Simulation summary

When the reaction O-H* + Ru(dmbd)(CO)3 → O-Ru(CO)3(dmbd·H)* (Ru(dmbd)(CO)3 = tricarbonyl(2,3-dimethylbutadiene)ruthenium) at a full inhibitor layer of (dimethylamino)trimethylsilane (bound by SiMe3(NMe2) + H* → SiC3H9* + C2H7N; 0.7 per nm²) on SiOCH model surface of methylated a-SiO2 (2.8 Si-CH3/nm², 1.4 OH/nm²) (lateral cell area: 1.45 nm²) is calculated with r2SCAN+rVV10 (remark: an unconfirmed saddle; one patch of a glass that a learned potential made; the slab may have a lower form), the length of the reacting H–C bond in the transition-state structure is 1.28 Å, the length of the reacting Ru–O bond in the transition-state structure is 2.89 Å, the length of the reacting O–H bond in the transition-state structure is 1.44 Å and the length of the reacting Ru–C bond in the transition-state structure is 2.37 Å.

We ran r2SCAN+rVV10 on the reaction O-H* + Ru(tmm)(CO)3 → O-Ru(CO)3(tmm·H)* (Ru(tmm)(CO)3 = tricarbonyl(trimethylenemethane)ruthenium) at a full inhibitor layer of aniline (bound by aniline + OH* → C6H6N* + H2O; 2.7 per nm²), less one molecule per cell, on non-crystalline TiO2 with 4.1 surface OH groups per square nanometer (lateral cell area: 1.46 nm²) (remark: an unconfirmed saddle; one patch of a glass that a learned potential made) and found that its length of the reacting H–C bond in the transition-state structure is 1.31 Å, its length of the reacting Ru–O bond in the transition-state structure is 3.27 Å, its length of the reacting O–H bond in the transition-state structure is 1.48 Å and its length of the reacting Ru–C bond in the transition-state structure is 2.36 Å.

When the reaction O-H* + Ru(EtCp)2 → O-Ru(EtCp)* + EtCpH (Ru(EtCp)2 = bis(ethylcyclopentadienyl)ruthenium) at a full inhibitor layer of 3-hexyne (bound by hexyne + H* → C6H11*; 3.0 per nm²), less one molecule per cell, on hydroxylated m-ZrO2(-111), bridging OH coverage 4.5 nm⁻² (lateral cell area: 1.33 nm²) is calculated with r2SCAN+rVV10 (remark: the reference layer relaxed to a lower form), the length of the reacting H–C bond in the transition-state structure is 1.10 Å, the length of the reacting Ru–O bond in the transition-state structure is 2.80 Å, the length of the reacting O–H bond in the transition-state structure is 2.01 Å, the shortest of the 5 reacting Ru–C distances at the transition state is 2.18 Å and the largest of 5 reacting Ru–C interatomic distances at the saddle point is 2.49 Å.

When the reaction [C4H9O3P]H* + Ru(EtCp)2 → [C4H9O3P]Ru(EtCp)* + EtCpH (Ru(EtCp)2 = bis(ethylcyclopentadienyl)ruthenium) at a full inhibitor layer of butylphosphonic acid (bound by BuPO3H2 + OH* → PC4H10O3* + H2O; 5.4 per nm²), less one molecule per cell, on amorphous Al2O3 with 7.2 OH per nm² (1.11 nm² cell) is calculated with r2SCAN+rVV10 (remark: one patch of a glass that a learned potential made; the reference layer relaxed to a lower form; the slab has a lower form), the length of the reacting H–C bond in the transition-state structure is 1.35 Å, the length of the reacting Ru–O bond in the transition-state structure is 2.21 Å, the length of the reacting O–H bond in the transition-state structure is 1.28 Å, the shortest of the 5 reacting Ru–C distances at the transition state is 2.27 Å and the largest of 5 reacting Ru–C interatomic distances at the saddle point is 3.21 Å.

We ran r2SCAN+rVV10 on the reaction O-H* + Ru(tmm)(CO)3 → O-Ru(CO)3(tmm·H)* (Ru(tmm)(CO)3 = tricarbonyl(trimethylenemethane)ruthenium) at a full inhibitor layer of ethanol (bound by EtOH + OH* → C2H5O* + H2O; 4.7 per nm²), less one molecule per cell, on non-crystalline Ta2O5 with 4.7 surface OH groups per square nanometer (lateral cell area: 1.27 nm²) (remark: one patch of a glass that a learned potential made; the slab has a lower form) and found that its length of the reacting H–C bond in the transition-state structure is 1.33 Å, its length of the reacting Ru–O bond in the transition-state structure is 3.48 Å, its length of the reacting O–H bond in the transition-state structure is 1.44 Å and its length of the reacting Ru–C bond in the transition-state structure is 2.35 Å.

We ran r2SCAN+rVV10 on the reaction O-H* + HfCp2Me2 → O-Hf(C5H5)2Me* + CH4 (HfCp2Me2 = bis(cyclopentadienyl)dimethylhafnium) at a full inhibitor layer of acetylacetone (enol) (bound by Hacac + OH* → C5H7O2* + H2O; 3.3 per nm²) on non-crystalline HfO2 with 6.7 surface OH groups per square nanometer (lateral cell area: 1.19 nm²) (remark: a surface atom is drawn up, over an unknown barrier; an unconfirmed saddle; one patch of a glass that a learned potential made) and found that its length of the reacting H–C bond in the transition-state structure is 1.43 Å, its length of the reacting Hf–O bond in the transition-state structure is 2.24 Å, its length of the reacting O–H bond in the transition-state structure is 1.16 Å and its length of the reacting Hf–C bond in the transition-state structure is 2.61 Å.

When the reaction N-H* + Ru(tmm)(CO)3 → N-Ru(CO)3(tmm·H)* (Ru(tmm)(CO)3 = tricarbonyl(trimethylenemethane)ruthenium) at a full inhibitor layer of acetic acid (bound by AcOH + NH2* → C2H3O2* + NH3; 4.3 per nm²) on amorphous Si3N4 with 4.3 NH2 and 4.3 NH per nm² (1.16 nm² cell) is calculated with r2SCAN+rVV10 (remark: one patch of a glass that a learned potential made; other bonds change too; the slab has a lower form), the length of the reacting H–C bond in the transition-state structure is 1.47 Å, the length of the reacting Ru–N bond in the transition-state structure is 2.93 Å, the length of the reacting N–H bond in the transition-state structure is 1.38 Å and the length of the reacting Ru–C bond in the transition-state structure is 2.24 Å.

We ran r2SCAN+rVV10 on the reaction O-H* + Ru(tmm)(CO)3 → O-Ru(CO)3(tmm·H)* (Ru(tmm)(CO)3 = tricarbonyl(trimethylenemethane)ruthenium) at a full inhibitor layer of trimethoxy(propyl)silane (bound by Si(nPr)(OMe)3 + H* → SiC5H13O2* + CH4O; 2.0 per nm²), less one molecule per cell, on amorphous WO3 with 4.1 OH per nm² (a model of tungsten's native oxide) (1.46 nm² cell) (remark: an unconfirmed saddle; one patch of a glass that a learned potential made) and found that its length of the reacting H–C bond in the transition-state structure is 1.40 Å, its length of the reacting Ru–O bond in the transition-state structure is 3.35 Å, its length of the reacting O–H bond in the transition-state structure is 1.33 Å and its length of the reacting Ru–C bond in the transition-state structure is 2.34 Å.